Simulation summary

| Crystal | Symmetry | System | lab value | Method | Remark | Result |
|---|---|---|---|---|---|---|
| PdGeSe4 | P-1 | - | - | rVV10 | - | density of states within about 0.4 eV of the Fermi level 0.396 states/eV per atom |
| Co2AlSi2 | P-3m1 | Pd substituting for Al, 1 in 6 | - | M11-L | - | density of states within about 0.4 eV of the Fermi level 0.434 states/eV per atom |
| TiNi₅Si | #123 | Ag_Ni defect (12-fold site), site fraction 1/20 | - | MS-B86bl | - | density of states within about 0.4 eV of the Fermi level 0.518 states/eV per atom |
| TiNbSn₄ | #140 | neutral V_Sn defect, 24 atoms per supercell | - | r²SCAN | - | density of states within about 0.4 eV of the Fermi level 0.602 states/eV per atom |
| YCu₄Ga₆ | #187 | Ge_Ga defect (12-fold site), site fraction 1/18 | - | LDA | - | density of states within about 0.4 eV of the Fermi level 0.326 states/eV per atom |
| Sc₄SiTe₃ | #13 | neutral Sc_Te defect (site 2 of 3), 32 atoms per supercell | - | HSEsol | - | density of states within about 0.4 eV of the Fermi level 0.442 states/eV per atom |
| Ti₂TaMoCo₈ | #25 | Hf_Ti defect (next to 12 Co, 2 Ta and 2 Ti), site fraction 1/4 | - | r²SCAN | doubtful | density of states within about 0.4 eV of the Fermi level 0.997 states/eV per atom; spin polarisation near the Fermi level -21.72 %; net spin moment of the cell 23.36 μB; largest spin moment on one atom 1.606 μB |
| Mg₄IrZn | #87 | Ag_Ir defect, site fraction 1/10 | - | r²SCAN+rVV10 | - | density of states within about 0.4 eV of the Fermi level 0.392 states/eV per atom |
| CrNi₁₄Ga | #123 | neutral V_Ni defect (site 2 of 5), 32 atoms per supercell | - | r²SCAN | - | density of states within about 0.4 eV of the Fermi level 1.057 states/eV per atom; spin polarisation near the Fermi level -40.27 %; net spin moment of the cell 21.09 μB; largest spin moment on one atom 2.684 μB |
| Ru2CuZn9 | P4/mmm | neutral Ru-on-Zn antisite (site 4 of 4), 48-atom cell | - | r²SCAN | - | density of states within about 0.4 eV of the Fermi level 0.435 states/eV per atom |
| Ti₂Ir₃Rh₃ | #187 | Mn_Ti defect (site 2 of 2), site fraction 1/6 | - | r²SCAN+rVV10 | - | density of states within about 0.4 eV of the Fermi level 0.753 states/eV per atom; spin polarisation near the Fermi level 2.66 %; net spin moment of the cell 3.123 μB; largest spin moment on one atom 3.643 μB |
| Ba₃MgLa₃Se₈ | #166 | neutral V_La defect, 30 atoms per supercell | - | HSE | - | density of states within about 0.4 eV of the Fermi level 0.095 states/eV per atom |
| Ta₄W₃ | #166 | Nb_Ta defect (next to 5 Ta and 3 W), site fraction 1/16 | - | r²SCAN+SOC | - | density of states within about 0.4 eV of the Fermi level 0.813 states/eV per atom |
| VSn₂Pt₂Se₁₀ | #164 | - | - | r²SCAN+D3(BJ) | - | density of states within about 0.4 eV of the Fermi level 0.266 states/eV per atom; spin polarisation near the Fermi level 52.90 %; largest spin moment on one atom 1.707 μB |
| La₈P₃NS₃ | #166 | Se_P defect, site fraction 1/6 | - | HSE | - | density of states within about 0.4 eV of the Fermi level 0.526 states/eV per atom |
| UOS | #129 | Br_S defect, site fraction 1/8 | - | GGA-PBEsol | doubtful | density of states within about 0.4 eV of the Fermi level 1.766 states/eV per atom; spin polarisation near the Fermi level 90.91 % |
| Zr₂VTe₆ | - | freestanding sheet | - | LDA | - | density of states within about 0.4 eV of the Fermi level 0.628 states/eV per atom; spin polarisation near the Fermi level 21.75 %; largest spin moment on one atom 0.788 μB |
| Co₅CuAl₆ | #65 | - | - | r²SCAN | - | density of states within about 0.4 eV of the Fermi level 0.376 states/eV per atom; spin polarisation near the Fermi level 29.93 %; largest spin moment on one atom 0.786 μB |
| D019 Fe₃Ga | - | - | Fe3Ga (Fm-3m): ordered moment 1.5 μB (for Fe, 298 K, site A) | HISS | - | density of states within about 0.4 eV of the Fermi level 0.364 states/eV per atom; spin polarisation near the Fermi level -35.35 %; largest spin moment on one atom 3.120 μB |
| TaRuSi | #11 | - | - | optPBE-vdW | - | density of states within about 0.4 eV of the Fermi level 0.632 states/eV per atom |
| ZnAl | #129 | - | - | WC | doubtful | density of states within about 0.4 eV of the Fermi level 0.337 states/eV per atom |
| A15 Nb₃Au | - | Sc_Nb defect, site fraction 1/24 | - | r²SCAN+D3(BJ)-ATM | - | density of states within about 0.4 eV of the Fermi level 1.071 states/eV per atom |
| Pt₇Al | #225 | - | - | HSE | - | density of states within about 0.4 eV of the Fermi level 0.770 states/eV per atom |
| NiGaSn | #216 | neutral V_Ni defect, 24 atoms per supercell | - | LDA | - | density of states within about 0.4 eV of the Fermi level 0.388 states/eV per atom |